compound & system & method & remark & result \\
\hline
clean (0001) face of Al$_{2}$O$_{3}$ in the alpha phase & S atom (in SH; bonded to H, and to Al of the surface) of reacted H2S (split into SH (on Al) and H (on O)), θ = 0.73 nm⁻² & r2SCAN ΔSCF on r2SCAN+rVV10 geometries & not checked against measurements; other products may be lower & S 2p3/2 core-level shift with respect to S bound to 2 H atoms in gaseous H$_{2}$S -3.25 eV; initial-state S 2p3/2 chemical shift referenced to S bonded to 2 H atoms in the free H$_{2}$S molecule -1.64 eV; electronic relaxation part of the sulfur 2p3/2 XPS shift, referenced to S attached to 2 H in H$_{2}$S vapour -1.61 eV \\
Mo(110)-(2×1)-O (θ = 1/2, 3-fold hollow sites) & S atom (bonded to H and C, and to Mo of the surface) of intact adsorbed PhSH, θ = 0.89 nm⁻² & RPBE ΔSCF on r2SCAN+rVV10 geometries & not checked against measurements & core-level S 2p3/2 binding-energy shift (relative to S bonded to H and C in gaseous PhSH, after adding the adsorbate-free surface's work function) -0.55 eV \\
Ir(111)-(2×2) with 0.25 ML of O in fcc sites & S atom (in F2S; bonded to 2 F, and to O and Ir of the surface) of reacted SF4 (split into F2OS (with O from the slab, on Ir) and 2 × F (on Ir)), θ = 0.98 nm⁻² & PBEsol ΔSCF on r2SCAN+rVV10 geometries & not checked against measurements; other products may be lower & S 2p3/2 chemical shift from sulfur bonded to 4 F in the free SF$_{4}$ molecule, vacuum-referenced by adding the adsorbate-free surface's work function -4.08 eV \\
clean C54-TiSi$_{2}$(001) & S atom (in F3S; bonded to 3 F, and to Si of the surface) of reacted SF6 (split into F3S (on Si) and 3 × F (on Ti)), θ = 0.64 nm⁻² & r2SCAN ΔSCF on r2SCAN+rVV10 geometries & not checked against measurements; the thin slab distorts; the surface is metastable, as it has a lower form; other products may be lower & S 2p3/2 chemical shift from sulfur bonded to 6 F in the free SF$_{6}$ molecule, vacuum-referenced by adding the adsorbate-free surface's work function -9.78 eV; initial-state S 2p3/2 CLS vs S bonded to 6 F in SF$_{6}$(g), after adding Φ of the adsorbate-free surface -5.71 eV; S 2p3/2 binding-energy shift due to final-state effects, relative to sulfur bonded to 6 fluorine atoms in gaseous SF$_{6}$, after adding the work function of the surface without adsorbates -4.07 eV \\
bare TiN(100) & S atom (bonded to 2 C, and to Ti of the surface) of intact adsorbed thiophene, coverage 0.86 per nm² & PBEsol ΔSCF on r2SCAN+rVV10 geometries & not checked against measurements & core-level S 2p3/2 binding-energy shift (relative to S bonded to 2 C in gaseous thiophene, after adding the adsorbate-free surface's work function) -3.88 eV \\
clean NiAl(110) surface & S atom (in F3S; bonded to 3 F, and to Ni of the surface) of reacted SF6 (split into F3S (on Ni) and 3 × F (on Al)), θ = 1.08 nm⁻² & r2SCAN ΔSCF on r2SCAN+rVV10 geometries & not checked against measurements; other products may be lower & S 2p3/2 chemical shift from sulfur bonded to 6 F in the free SF$_{6}$ molecule, vacuum-referenced by adding the adsorbate-free surface's work function -7.83 eV; initial-state S 2p3/2 CLS vs S bonded to 6 F in SF$_{6}$(g), after adding Φ of the adsorbate-free surface -3.12 eV; S 2p3/2 binding-energy shift due to final-state effects, relative to sulfur bonded to 6 fluorine atoms in gaseous SF$_{6}$, after adding the work function of the surface without adsorbates -4.71 eV \\
adsorbate-free Ru(0001) & S atom (in F3S; bonded to 3 F, and to 2 Ru of the surface) of reacted SF4 (split into F3S (on Ru) and F (on Ru)), θ = 0.99 nm⁻² & PBEsol ΔSCF on r2SCAN+rVV10 geometries & not checked against measurements; other products may be lower & S 2p3/2 chemical shift from sulfur bonded to 4 F in the free SF$_{4}$ molecule, vacuum-referenced by adding the adsorbate-free surface's work function -5.93 eV \\
clean RuAl(110) surface & S atom (in C4H4S; bonded to C, and to 2 Ru and Al of the surface) of reacted thiophene (rearranged), θ = 1.00 nm⁻² & PBEsol ΔSCF on r2SCAN+rVV10 geometries & not checked against measurements; other products may be lower & core-level S 2p3/2 binding-energy shift (relative to S bonded to 2 C in gaseous thiophene, after adding the adsorbate-free surface's work function) -2.52 eV \\